First-principles data

Nb₂S₂SeTe (space group R3m, #160), 2/2 superlattice / rev-vdW-DF2 / formation energy -1.0 eV per atom